Simulation summary

formula; symmetry; case; theory; remark; substitutional energy [eV]
NbSnTe4; P2/m; Bi substituting for Sn, 1 in 4; MACE-MPA-0 (machine-learned potential); doubtful: it includes the strain energy of another functional's geometry; 0.08
H-phase AlCTi2; -; B_{C}, 1 out of 8; DFT-LDA; doubtful: it includes the strain energy of another functional's geometry; 1.58
Pt2Si2TiZr; No. 31; Ge_{Si} (next to 4 Pt, 3 Ti and 2 Zr), 1 out of 8; PET-OMat-S (machine-learned potential); -; 0.59
Al7CuLa2; No. 99; Ag_{Cu}, 1 out of 4; r²SCAN; -; 0.21
Pb2ZrTiO6; P4mm; F substituting for O (next to 1 Zr), 1 in 18; GGA-PBEsol; -; 0.33
Mg3O4Zn; No. 221; Al_{Zn}, 1 out of 4; r²SCAN; doubtful; -1.10
AlZr; No. 187; Zr-site vanadium, 1 out of 18; r²SCAN; -; 0.48
B3CoMo3; No. 63; Pd_{Co}, 1 out of 6; DFT-LDA; doubtful: it includes the strain energy of another functional's geometry; 1.46
CoNiSi4; No. 59; Ru_{Co}, 1 out of 4; GGA-PBEsol; -; 0.82
MoN4NbZr2; No. 25; Pb_{Nb}, 1 out of 4; GGA-PBE; doubtful: it includes the strain energy of another functional's geometry; 4.13
Ge2SbScTe5; No. 156; Hf_{Sc}, 1 out of 4; PET-OMat-S (machine-learned potential); doubtful: it includes the strain energy of another functional's geometry; 0.97
MoNbS2Se2; No. 156; Sb_{Se} (next to 3 Mo), 1 out of 8; MS2; doubtful: it includes the strain energy of another functional's geometry; 1.78